Calculated properties

Compound	Space group	Theory	Maximum plasma frequency [eV]	Plasma frequency anisotropy ω$_{p}$,max/ω$_{p}$,mid
Cs3Tl5	Cmcm	r²SCAN+rVV10	2.02	1.2
Ti$_{3}$PtN	P4/mbm, no. 127	r²SCAN+rVV10	3.61	1.3
LaRuH$_{4}$	Cmcm, no. 63	r²SCAN+rVV10	5.38	3.6
Lu$_{4}$TcTe$_{2}$	I4/mcm, no. 140	r²SCAN+rVV10	3.17	3.5
ordered BaGe$_{0.5}$Si$_{0.5}$	Amm2, no. 38	r²SCAN+rVV10	2.39	1.7
ordered Ba$_{0.5}$Sr$_{0.5}$Pt	P$\bar{6}$m2, no. 187	r²SCAN+rVV10	1.93	1.3
Sc$_{3}$NiC$_{4}$	Immm, no. 71	r²SCAN+rVV10	3.35	1.3
K$_{2}$PdAs	Cmcm, no. 63	r²SCAN+rVV10	3.32	3.0
AgBi$_{2}$	I4/mcm, no. 140	r²SCAN+rVV10	4.99	1.0
TaNb2Te4	P21/m	r²SCAN+rVV10	2.88	4.1
Cs$_{2}$Mo$_{3}$Te$_{3}$	P$\bar{6}$m2, no. 187	r²SCAN+rVV10	3.34	7.7
La3Ge3Cl2	C2/m	r²SCAN+rVV10	2.83	2.0
Th$_{3}$Tl$_{5}$	Cmcm, no. 63	r²SCAN+rVV10	2.70	1.0
PdHf$_{2}$Se$_{6}$	C2/m, no. 12	r²SCAN+rVV10	3.44	1.8
Chevrel phase HoMo$_{6}$Se$_{8}$	-	r²SCAN+rVV10	1.88	2.1
CsW$_{4}$S$_{8}$	P$\bar{6}$m2, no. 187	r²SCAN+rVV10	2.20	1.0